DFT results

[r²SCAN+D3(BJ)] face-centered cubic Ar, at a pressure of 2 GPa: m_e* = 0.50 m0; vs experiment: Ar (solid, Fm-3m) at ambient pressure: electron mass 0.45 m_e (from Wannier series of CH3I impurity, impurity exciton spectra)
[DFT (r2SCAN)] AlAsO₄ (C222₁), biaxially strained by -3% in the (001) plane, cell otherwise fixed: m_e* = 0.52 m0
[rev-vdW-DF2] Au₂RbPSe₄ (I222), biaxially strained by +2.25% in the (001) plane, cell otherwise fixed: m_e* = 0.36 m0
[optB88-vdW] montroydite (HgO) (Pnma), -1.6% uniaxial strain along [010]: m_e* = 1.26 m0
[EV93] ordered KSn₂Se₀.₅S₃.₅ (P1), +3% isotropic strain within the (010) plane: m_e* = 0.83 m0
[DFT (r2SCAN)] ZnNaRbTe₂ (C2/c): m_e* = 0.22 m0
[r²SCAN+D3(BJ)] C₆Al₂Cl₁₀N₂S₄ (P1̄), +1% [001] uniaxial strain (remark: doubtful): m_e* = 2.20 m0
[TASK] C18H16S2 (P21/c), at 4.5 GPa: m_e* = 2.39 m0
[vdW-DF3-opt2] SbCl₅ (P2₁/c), at a pressure of 3 GPa: m_e* = 0.72 m0
[EV93] LiCs₂NF₆ (Fm3̄m), at a pressure of 6 GPa: m_e* = 1.94 m0
[rVV10] CSe₂ (P4₂/mnm) (remark: doubtful): m_e* = 0.82 m0
[TASK] AlTlCs₂Cl₆ (Fm3̄m), +1.5% isotropic strain within the (111) plane (remark: doubtful): m_e* = 0.49 m0
[DFT-LDA] SnCl3Br (Pmn21), at 0.5 GPa: m_e* = 0.77 m0
[DFT (r2SCAN)] SnCr₂Ag₂S₆ (C2): m_e* = 0.81 m0
[AM05] 3C-SiC (F-43m), -1% biaxial strain in the (111) plane: m_e* = 0.28 m0; vs experiment: unstrained SiC (3C, F-43m): electron mass 0.32 m_e (conductivity)
[DFT (r2SCAN)] V₃Ta₃N₁₀ (Amm2), +0.5% isotropic strain within the (001) plane (remark: doubtful): m_e* = 0.74 m0